triclinic C<sub>4</sub>H<sub>12</sub>F<sub>6</sub>N<sub>10</sub>Si (P-1); r2SCAN+rVV10; field gradient Vzz (Si) -0.76 ×10²¹ V/m²; field gradient's asymmetry (Si) 0.92
Sc4Rh3Ag (P4/mmm); r2SCAN meta-GGA; unscreened plasma energy of free electrons 4.50 eV; least unscreened plasma energy over polarisations 4.40 eV; lowest plasmon 11.30 eV; plasmonic quality −ε1/ε2 at 633 nm 0.62; sunlight absorbed by an opaque piece 41 %; daylight through a 10 nm film 49 %
monoclinic Zr<sub>2</sub>Ti<sub>4</sub>Ga<sub>3</sub>C<sub>3</sub> (C2/c); r2SCAN meta-GGA; electrons per atom (filled shells, Ga 4p) 2.4; band centre from the Fermi level (filled shells, Ga 4p) -2.87 eV; electrons per atom (filled shells, C 2p) 3.3; band centre from the Fermi level (filled shells, C 2p) -3.46 eV
monoclinic Pd<sub>3</sub>AuZn<sub>8</sub> (C2/m); r2SCAN meta-GGA; states at the Fermi level per eV per atom of its element (Pd 4d) 0.27; states at the Fermi level per eV per atom of its element (Au 5d) 0.095; states at the Fermi level per eV per atom of its element (Zn 3d) 0.005
rhombohedral ScIn<sub>3</sub>S<sub>6</sub> (R3); r2SCAN meta-GGA; distance to the next valence band 0.02 eV
BaCaGa2 (Cmcm); r2SCAN meta-GGA; mean Bader basin volume (Ba) 39.3 Å³; mean Bader basin volume (Ca) 38.9 Å³; mean Bader basin volume (Ga) 30.3 Å³
triclinic C<sub>22</sub>H<sub>26</sub>CuF<sub>6</sub>N<sub>6</sub>O<sub>2</sub>Si (P-1); r2SCAN+rVV10; volume 9.1 Å³ per atom
SrB2Se6 (Cmce); r2SCAN+rVV10; bulk modulus 29 GPa
orthorhombic YPt<sub>2</sub>Si<sub>2</sub> (Fmmm); r2SCAN meta-GGA; resistivity times mean free path along worst axis 23.3 ×10⁻¹⁶ Ω m²
rhombohedral Li<sub>2</sub>MnNpO<sub>6</sub> (R3); r2SCAN meta-GGA; electron effective mass 1.90 electron masses
monoclinic Ag<sub>3</sub>TcBr<sub>7</sub> (Cm); r2SCAN+rVV10 shifted to the HSE06 gap; refractive index at long wavelengths 2.36; electronic permittivity 5.58; refractive index at 589 nm 3.04; birefringence at long wavelengths 0.151; birefringence at 589 nm 0.497; onset of direct absorption at 1 per μm 2.00 eV
monoclinic C<sub>20</sub>H<sub>22</sub>O<sub>4</sub> (C2); r2SCAN+rVV10; mean Bader charge (C) 0.19 e; mean Bader charge (H) 0.03 e; mean Bader charge (O) -1.14 e